DFT results

Within r2SCAN+rVV10, a polar o-phase (Pca21) Hf0.5Zr0.5O2 (001) film with 6 layers of metal ions and vacuum on both sides (polar axis c, Hf and Zr in alternate planes, with 3 H2O taken up on each face per 26 Å² cell, faces named by its polarization as cut) (remark: not checked against measurements; the film left that phase as it relaxed, and what it became depends on the search) is found to have a mean bond length of oxygen with 3 cation neighbours on the positively polarised face of 2.08 Å and an avg. Bader charge of O (CN = 3, +P surface) of -1.29 e. Within r2SCAN+rVV10, a free-standing (011) film of 5 cation layers cut from polar orthorhombic (Pmn21) HfO2 (indexed on a 3.4 × 5.1 × 3.8 Å cell, with 2 × (O replaced by 2 F) on each face per 43 Å² cell, faces named by its polarization as cut) (remark: not checked against measurements; the film left that phase as it relaxed, and what it became depends on the search) is found to have a mean bond length of oxygen with 3 cation neighbours on the positively polarised face of 2.11 Å, an avg. Bader charge of O (CN = 3, +P surface) of -1.29 e, a mean bond length of oxygen with 4 cation neighbours on the positively polarised face of 2.19 Å and an avg. Bader charge of O (CN = 4, +P surface) of -1.34 e. a free-standing (10-10)-cut membrane of corundum-structured Ga2O3 (R-3c) comprising 10 cationic layers (indexed on a 5.0 × 5.0 × 13.4 Å cell, with 7 H2O taken up on each face per 67 Å² cell) was studied in r2SCAN+rVV10 (remark: not checked against measurements; some molecules are loosely bound and turn easily; sensitive to the arrangement of H), where its average bond length d_avg of O coordinated to 3 metal atoms at the surface with lower E_vac equals 1.95 Å, its avg. O Bader charge (bound to 3 cations, lower-E_vac face) equals -1.31 e, its average bond length of OH bonded to 1 cation on the surface with the lower vacuum level equals 1.91 Å, its average Bader charge of OH bonded to 1 cation on the surface with the lower vacuum level equals -0.66 e, its mean length of the bonds from μ_2-OH to cations on the lower-vacuum-level face equals 1.97 Å and its mean Bader charge on OH coordinated to 2 cations on the lower-vacuum-level side equals -0.67 e.